NiAs-type MoN (P6₃/mmc), uniaxial strain ε = +1.2% along [0001] | DFT-r2SCAN | DOS near EF (about ±0.2 eV): 0.466 states/eV per atom | Fermi velocity averaged over the Fermi surface: 7.056 10⁵ m/s
TaGe (F-43m) | optB88-vdW | DOS near EF (about ±0.2 eV): 0.829 states/eV per atom | Fermi velocity averaged over the Fermi surface: 3.778 10⁵ m/s